Computed values

| Compound | Symmetry | Functional | Result |
|---|---|---|---|
| LiB₂O₃F | P2₁ | PBE | calculated direct band gap 7.74 eV |
| Cs₂PbSnI₆ | P312 | HSE06 | ΔEf -1.0 eV/atom |
| PbLuCuS₃ | Cmcm | rev-vdW-DF2 | net magnetization 0.0 Bohr magnetons per atom |
| ThMnSi | Pnma | r2SCAN with spin-orbit coupling, self-consistent | K (self-consistent r2SCAN+SOC) 1.30 MJ/m³; self-consistent r2SCAN magnetic anisotropy energy per magnetic atom 0.500 meV |
| RuCu₂H₆ | Fm-3m | r2SCAN | theoretical density 6.34 g cm⁻³; E_compound − E_competing phases 358 meV/atom; E_coh 2.76 eV/atom; density of states at the Fermi level 0.42 per eV per atom |
| Cs₂FeO(SO₄)F | P2₁/m | r2SCAN+U | ΔEf -2.1 eV/atom |
| Li₂CrO₃ | Fddd | r2SCAN+U | net magnetization 0.0 Bohr magnetons per atom |
| A15 Zr3Au | Pm-3n | PBE | ΔEf -0.4 eV/atom |